First-principles data

Compound	Symmetry	System	Theory	Electron work function [eV]
Ti$_{6}$C$_{3}$N$_{2}$(110) surface	C2/m, no. 12	4.3 Å thick layer	SG4	2.9